DFT results

ordered Sc0.5Al0.5N (P3m1) | DFT-PBEsol | calculated band gap: 3.04 eV
CaCu2Si2 (I4/mmm) | DFT-r2SCAN | calculated band gap: 0.00 eV
zinc-blende AlAs (F-43m) | GW (G0W0@PBE) | calculated band gap: 2.06 eV; vs measured: band gap = 2.13 eV (zincblende, 300 K)
rutile O2Sn | PBEsol+D3 | calculated band gap: 0.40 eV; vs measured: band gap = 3.5 eV (rutile)